First-principles data

Task: estimate the r2SCAN meta-GGA result for Ta₂K₃O₇ (space group #139).
Answer: formation energy from the elements -2.60 eV atom⁻¹